SevenNet-0 (machine-learned potential) predicts that PbCrF6 (R-3, no. 148) (remark: doubtful: it relaxed to a cell whose proportions differ from the given one's by over 8%) has a bulk modulus B0 of 8 GPa.